At the HISS level, a Ge<sub>Ni</sub> center in delta-Al<sub>3</sub>Ni<sub>2</sub> (1-in-12 replacement) shows an average DOS within approximately ±0.4 eV of the Fermi level of 0.157 states/eV per atom.
At the DFT (LDA) level, a P<sub>Te</sub> center (site 1 of 2) in Sc<sub>5</sub>BiTe<sub>4</sub> (space group C2/m) (1-in-12 replacement) (remark: doubtful: it includes the strain energy of another functional's geometry) shows a ΔE<sub>sub</sub> of -1.41 eV.
According to DFT-r2SCAN, NiPt(001) surface (space group I4<sub>1</sub>/amd) (5.7 Å thick film) (remark: doubtful) has a m<sub>L</sub> (most magnetic element) of 0.034 μ_B.
According to ωB97X, an As<sub>O</sub> center in rhombohedral potassium niobate (space group R3m) (1-in-21 replacement) has a calculated max. energy gap near E<sub>F</sub> of 6.058 eV, a calculated highest occupied to lowest unoccupied eigenvalue gap of 6.058 eV, a cell spin magnetic moment of 1 μ_B and a largest on-site spin moment of 0.422 μ_B.
According to DFT-r2SCAN, V<sub>2</sub>Cr<sub>3</sub> (space group I4/mmm) has an average DOS within approximately ±0.4 eV of the Fermi level of 0.743 states/eV per atom.
According to DFT-r2SCAN, a V<sub>Al</sub><sup>0</sup> center (4-fold site) in CaCu<sub>2</sub>Al<sub>2</sub> (space group I4/mmm) (supercell of 30 atoms) has a mean radial displacement of the defect's first coordination shell (positive outward) of -0.023 Å and a maximum displacement of a host atom from its unrelaxed position of 0.276 Å.
At the rVV10 level, Li<sub>5</sub>PbNb<sub>2</sub>O<sub>8</sub> (space group P2) (large pair separation) (remark: doubtful: it includes the strain energy of another functional's geometry) shows an E(pair) − E(isolated defects) of -0.494 eV.
According to DFT-r2SCAN, Cu substituting for Au (next to 4 Au and 8 Pd) in TiPd4Au3 (space group C2/m) (1 in 12) has a ΔE<sub>sub</sub> of 0.15 eV.